Simulation summary

Q: What does rev-vdW-DF2 give for RhCl(PF$_{3}$)(a) → RhCl(a) + PF$_{3}$(a), RhAl(110), Al/Rh termination (remark: this method puts whole depositions too far uphill)?
A: The reaction energy (each species adsorbed separately) is 0.29 eV.

Q: What does r2SCAN+rVV10//rev-vdW-DF2 give for the reaction cyclo[CCHCHCHCH]* → cyclo[CCCHCHCH]* + H* on Ni/Si-terminated NiSi(111) precovered with 13.0 Si per nm² (1.16 nm² cell) (remark: not checked against measurements)?
A: The reaction energy (each species adsorbed separately) is -0.57 eV.

Q: What does r2SCAN+rVV10//rev-vdW-DF2 give for the decomposition step of surface-bound cyclic C(C)CHCHC(CC)CHCH to cyclic C(C)CCHC(CC)CHCH plus adsorbed H on Ru(0001) (remark: not checked against measurements)?
A: The reaction energy (each species adsorbed separately) is 0.34 eV.

Q: What does RPBE//rev-vdW-DF2 give for the reaction RhF2* + H* → RhF* + HF* on Rh(111) (remark: this method puts whole depositions too far uphill)?
A: The reaction energy (each species adsorbed separately) is -0.03 eV.